Computed values

[HSE06@PBE] (100) ordered Hf0.5Zr0.5O2 surface (Pmmn), 3.6 Å thick film: theoretical band gap = 5.52 eV